Calculated properties

When a C atom (in a molecule with no bond to the surface; bonded to 3 H and Si; one of 3 alike) of intact adsorbed SiMe3(NEt2) on (101) surface of α-cristobalite SiO2 with a single-silanol density of 4.9 nm⁻² (at a coverage of 0.61/nm²) is calculated with r2SCAN on r2SCAN+rVV10 geometries, the Q_Bader of C (ground state) is -0.69 e, the q_Bader(C) with the core hole (hole charge included) is -1.42 e, the core-hole-induced increase in the adsorbate's Bader electron count (overestimates CT) is 0.05 and the spread of the C 1s initial-state shifts across like atoms (highest minus lowest) is 0.13 eV.
When a C atom (bonded to H and 2 C; one of 3 alike) of intact adsorbed pyridine on bare Si0.5Ge0.5(100), with buckled dimers (p(2×2)) (coverage 0.82 per nm²) is calculated with r2SCAN on r2SCAN+rVV10 geometries (remark: one random arrangement of the alloy), the Q_Bader of C (ground state) is 0.17 e and the spread of the C 1s initial-state shifts across like atoms (highest minus lowest) is 0.28 eV.
When a C atom (in C2H5O2; bonded to 3 H and C) of reacted acetic acid (turned into C2H5O2 (with H from the slab, on Si)) on fully H-covered Si(111) (one terminal H per top Si) (at a coverage of 0.87/nm²) is calculated with r2SCAN on r2SCAN+rVV10 geometries (remark: other products may be lower), the Q_Bader of C (ground state) is 0.02 e, the q_Bader(C) with the core hole (hole charge included) is -1.10 e and the core-hole-induced increase in the adsorbate's Bader electron count (overestimates CT) is 0.11.
We ran r2SCAN on r2SCAN+rVV10 geometries on a C atom (bonded to H, 2 C and Zr; one of 5 alike) of intact adsorbed ZrCp(NMe2)3 on Mo(110), with half a layer of O in threefold hollows (2×1) (coverage 0.89 per nm²) (remark: at best metastable, as a reacted form is lower; a charge-transfer final state, so the main line may lie higher) and found that its q_Bader(C) with the core hole (hole charge included) is -1.30 e and its core-hole-induced increase in the adsorbate's Bader electron count (overestimates CT) is 0.72.
We ran r2SCAN on r2SCAN+rVV10 geometries on a C atom (bonded to N and 2 C; 4.2 Å above the adsorbate-free surface's top heavy atom) of intact adsorbed benzotriazole on clean TiN(100) (at a coverage of 0.86/nm²) (remark: the hole is probably overscreened in this small cell; a charge-transfer final state, so the main line may lie higher) and found that its q_Bader(C) with the core hole (hole charge included) is -0.82 e and its core-hole-induced increase in the adsorbate's Bader electron count (overestimates CT) is 0.92.
We ran r2SCAN on r2SCAN+rVV10 geometries on a C atom (bonded to 3 H and N; one of 2 alike) of intact adsorbed 1,3-dimethylimidazol-2-ylidene on surface-hydroxylated m-HfO2(-111) (2.3 OH_t and 2.3 OH_br per nm²) (at a coverage of 0.76/nm²) and found that its Q_Bader of C (ground state) is 0.32 e, its q_Bader(C) with the core hole (hole charge included) is -0.75 e, its core-hole-induced increase in the adsorbate's Bader electron count (overestimates CT) is 0.11 and its spread of the C 1s initial-state shifts across like atoms (highest minus lowest) is 0.05 eV.
We ran r2SCAN on r2SCAN+rVV10 geometries on a C atom (bonded to H and 2 C, and to Rh of the surface; one of 2 alike) of intact adsorbed thiophene on bare Rh(111) (coverage 1.01 per nm²) (remark: at best metastable, as a reacted form is lower) and found that its Q_Bader of C (ground state) is -0.07 e, its q_Bader(C) with the core hole (hole charge included) is -1.17 e and its core-hole-induced increase in the adsorbate's Bader electron count (overestimates CT) is 0.85.
We ran r2SCAN on r2SCAN+rVV10 geometries on a C atom (in C5HF6O2, which has no bond to the surface; bonded to 3 F and C; one of 2 alike) of reacted hexafluoroacetylacetone (enol) (split into C5HF6O2 (with no bond to the surface) and H (on N)) on a-Si3N4 surface at coverages of 4.3 nm⁻² for NH2 and 4.3 nm⁻² for NH (at a coverage of 0.86/nm²) (remark: one small patch, and a learned potential made the glass; the surface is metastable, as it has a lower form; other products may be lower) and found that its Q_Bader of C (ground state) is 1.80 e, its q_Bader(C) with the core hole (hole charge included) is 0.90 e, its core-hole-induced increase in the adsorbate's Bader electron count (overestimates CT) is 0.07 and its spread of the C 1s initial-state shifts across like atoms (highest minus lowest) is 0.10 eV.
When a C atom (bonded to H and 2 C; C-C 1.34 to 1.50 Å; one of 2 alike) of gaseous 1,3-cyclohexadiene (chd) (isolated molecule) is calculated with r2SCAN on r2SCAN+rVV10 geometries, the Q_Bader of C (ground state) is -0.26 e and the q_Bader(C) with the core hole (hole charge included) is -1.20 e.
When a C atom (bonded to 2 H, N and C; one of 2 alike) of intact adsorbed HNEt2 on bare NiSi(010), in the setting Pnma, whose b is the shortest axis (coverage 0.89 per nm²) is calculated with r2SCAN on r2SCAN+rVV10 geometries (remark: the thin slab distorts; the surface is metastable, as it has a lower form), the Q_Bader of C (ground state) is 0.27 e, the q_Bader(C) with the core hole (hole charge included) is -0.81 e, the core-hole-induced increase in the adsorbate's Bader electron count (overestimates CT) is 0.34 and the spread of the C 1s initial-state shifts across like atoms (highest minus lowest) is 0.11 eV.
We ran r2SCAN on r2SCAN+rVV10 geometries on a C atom (bonded to H, 2 C and Hf; one of 10 alike) of intact adsorbed HfCp2Me2 on (2×2)-O_hcp/Ru(0001) at θ_O = 0.25 (at a coverage of 0.99/nm²) (remark: at best metastable, as a reacted form is lower; the hole is probably overscreened in this small cell) and found that its q_Bader(C) with the core hole (hole charge included) is -1.30 e and its core-hole-induced increase in the adsorbate's Bader electron count (overestimates CT) is 0.64.
We ran r2SCAN on r2SCAN+rVV10 geometries on a C atom (bonded to O and 2 C, and to O of the surface) of intact adsorbed hexafluoroacetylacetone (enol) on Ir(111), with a quarter layer of O in fcc hollows (2×2) (coverage 0.98 per nm²) (remark: a bond of the surface opens) and found that its Q_Bader of C (ground state) is 1.15 e, its q_Bader(C) with the core hole (hole charge included) is 0.07 e and its core-hole-induced increase in the adsorbate's Bader electron count (overestimates CT) is 1.18.
We ran r2SCAN on r2SCAN+rVV10 geometries on a C atom (bonded to 2 H, C and Al; C-C 1.54 Å, C-Al 2.02 Å) of intact adsorbed AlEt3 on amorphous Al2O3 with a surface OH density of 7.2 nm⁻² (at a coverage of 0.90/nm²) (remark: one small patch, and a learned potential made the glass; the surface is metastable, as it has a lower form) and found that its Q_Bader of C (ground state) is -0.52 e, its q_Bader(C) with the core hole (hole charge included) is -1.27 e and its core-hole-induced increase in the adsorbate's Bader electron count (overestimates CT) is 0.10.
We ran r2SCAN on r2SCAN+rVV10 geometries on a C atom (bonded to 3 H and C) of intact adsorbed acetic acid on clean NiAl(110) (at a coverage of 1.08/nm²) (remark: at best metastable, as a reacted form is lower; the hole is probably overscreened in this small cell; a charge-transfer final state, so the main line may lie higher) and found that its q_Bader(C) with the core hole (hole charge included) is -1.09 e and its core-hole-induced increase in the adsorbate's Bader electron count (overestimates CT) is 0.63.
We ran r2SCAN on r2SCAN+rVV10 geometries on a C atom (bonded to 3 H and C) of intact adsorbed MeCHO on clean Co(0001) (at a coverage of 1.19/nm²) and found that its Q_Bader of C (ground state) is 0.00 e, its q_Bader(C) with the core hole (hole charge included) is -1.12 e and its core-hole-induced increase in the adsorbate's Bader electron count (overestimates CT) is 0.59.
We ran r2SCAN on r2SCAN+rVV10 geometries on a C atom (bonded to O and 2 C) of gaseous 4-methylamino-3-penten-2-one (Hacnac) (gas phase, single molecule) and found that its Q_Bader of C (ground state) is 0.89 e and its q_Bader(C) with the core hole (hole charge included) is -0.29 e.